Simulation summary

HSE06 on r²SCAN+rVV10 geometries predicts that a (001)-cut slab of θ-Al₂O₃ (C2/m) with 6 cationic layers and vacuum on both sides (indexed on a 11.8 × 2.9 × 5.6 Å cell, bare) (remark: not checked against measurements; the k-mesh can miss a band edge) has a χ (bulk CBM, two-surface average) of 4.34 eV.
ωB97X-D3(BJ) predicts that gaseous TiPh(OMe)3⁻ (doublet, anion of: trimethoxo(phenyl)titanium) has a distance from central Ti to ligand C of 2.166 Å, a shortest Ti–O bond length (central atom to ligand) of 1.889 Å, a longest Ti(center)–O(ligand) distance of 1.915 Å, a smallest angle between Ti–C and Ti–O bonds at the same Ti atom of 103 degrees, a maximum C-Ti-O angle of 107 degrees and a θ_min(O–Ti–O) of 107 degrees.
DFT-HSE06 gives Ti substituting for In next to Mg substituting for In in cubic indium oxide (charge +1, spin 1/2, on the In site with 6 O at a mean 2.18 Å and the In site with 6 O at a mean 2.19 Å, about C1 symmetry, nucleus: In with 5 O at 2.10 to 2.20 Å, 2.63 Å from the atom with the most spin) (remark: a lower, rearranged state exists; the isotropic part lacks core polarization) a ¹¹⁵In isotropic hyperfine constant of -125 MHz and a ¹¹⁵In dipolar hyperfine coupling T (A∥ = A_iso + 2T) of 1.14 MHz.
DFT-r2SCAN predicts that an In atom (bonded to 5 O; 3.56 Å from the defect) at an O vacancy (charge 0; the missing O was bonded to 1 In and 2 Ga; nearest metals Ga at 1.5 Å, In at 1.8 Å, Ga at 2.3 Å, Ga at 3.2 Å and Ga at 3.4 Å) in non-crystalline In-Ga oxide of metal composition In:Ga = 1:5 (remark: such values missed their lab check, which had only other elements; a learned potential made the glass) has a nuclear quadrupole interaction constant C_Q(¹¹⁵In) of 135 MHz and a η_Q of 0.52.
RPBE//r²SCAN+rVV10 predicts that the etch step (*O)3Si(NH2) + HF(g) → (*O)3SiF + NH3(g) (HF replacing NH2, with a neighbouring group of the surface as the proton's relay) on NH₂-terminated α-cristobalite SiO₂(101) at 4.9 NH₂ nm⁻² (1.63 nm² cell) (remark: not checked against measurements; the surface is metastable, as it has a lower form) has an adsorption energy E_ads before reaction (negative = exothermic) of -0.43 eV, a ΣE(isolated products) − ΣE(isolated reactants) of -0.91 eV, a reaction energy from separated reactants to adsorbed products of -0.90 eV and an energy required to desorb the volatile reaction product of -0.01 eV.
DFT-r2SCAN gives interstitial O paired with V substituting for Cu in copper (Cu) [Fm3̄m, cubic] (108-site supercell, 4.09 Å apart, sharing 1 host neighbour, O beside 6 Cu) (remark: not checked against measurements) an E_bind (> 0 attractive, < 0 repulsive) of 0.032 eV.
DFT-HSE06 predicts that Cr in an interstitial position in yttrium aluminum garnet (YAG) (remark: a lower state may be missing; this method missed its lab check on levels) has an emission linewidth at 300 K for hole capture by the +2 charge state of 0.85 eV.
DFT-PBEsol predicts that Ti_3 cluster adsorbed on Rh(111) (lowest form found, unreacted with the surface) (remark: the same calculation in r2SCAN+rVV10 missed its lab check) has an energy per atom to break the cluster up completely into isolated adatoms on the surface of -0.24 eV, an E/atom above the bulk metal of -1.03 eV and an average binding energy per atom of the supported cluster, free-atom reference (positive = bound) of 6.85 eV.